DFT results

crystal  symmetry  case  theory  calculated energy gap [eV]
rhombohedral AuSbO2  R-3m, rhombohedral  under biaxial strain of -3% in the (0001) plane  WC  0.00